Zr2Mo6S15Cl (P1) by HSE06+D3(BJ) => D(E) averaged from about 0.4 eV below to about 0.4 eV above EF 0.147 states/eV per atom
AlGa4PSb4 (R3m, no. 160), Si dopant on a Ga site (Si_Ga) (site 3 of 4), 1 out of 12 by DFT (PBEsol) (remark: doubtful: it relaxed to a cell whose proportions differ from the given one's by over 8%) => D(E) averaged from about 0.4 eV below to about 0.4 eV above EF 0.185 states/eV per atom
Nb2Ti2C3 (P-1, no. 2), neutral Ti antisite on the Nb site (Ti_Nb), 28-atom simulation cell by r2SCAN+D3(BJ) => D(E) averaged from about 0.4 eV below to about 0.4 eV above EF 0.377 states/eV per atom
Y2Rh3Au (R-3m), Ni substituting for Au, 1 in 4 by HISS => D(E) averaged from about 0.4 eV below to about 0.4 eV above EF 0.588 states/eV per atom
MoTiZr2C4 (P-1, no. 2), Si dopant on a C site (Si_C) (next to 2 Mo, 1 Ti and 3 Zr), 1 out of 16 by r2SCAN+SOC => D(E) averaged from about 0.4 eV below to about 0.4 eV above EF 0.299 states/eV per atom
MoTiSiGe (Pmm2, no. 25), As dopant on a Ge site (As_Ge), 1 out of 8 by r2SCAN meta-GGA => D(E) averaged from about 0.4 eV below to about 0.4 eV above EF 0.589 states/eV per atom
Pd3V13 (Amm2, no. 38), neutral missing vanadium atom (Va_V) (site 4 of 7), 32-atom simulation cell by HSE06 hybrid DFT => D(E) averaged from about 0.4 eV below to about 0.4 eV above EF 0.760 states/eV per atom
Ni2PtB (Cmcm, no. 63), neutral missing Ni atom (V_Ni), 24-atom simulation cell by r2SCAN meta-GGA => D(E) averaged from about 0.4 eV below to about 0.4 eV above EF 0.653 states/eV per atom
In2NbTa2Se6 (C2, no. 5) by r2SCAN meta-GGA => D(E) averaged from about 0.4 eV below to about 0.4 eV above EF 0.311 states/eV per atom
Zn4NiSc (Pmma, no. 51) by HISS => D(E) averaged from about 0.4 eV below to about 0.4 eV above EF 0.357 states/eV per atom
Sn4TaS6Se4 (P3m1, no. 156), Sb dopant on a Sn site (Sb_Sn) (site 2 of 4), 1 out of 12 by rVV10 => D(E) averaged from about 0.4 eV below to about 0.4 eV above EF 0.264 states/eV per atom
NiSrSi (P4/nmm, no. 129), neutral Ni self-interstitial (Ni_i), 24-atom simulation cell by HSE06 hybrid DFT => D(E) averaged from about 0.4 eV below to about 0.4 eV above EF 0.474 states/eV per atom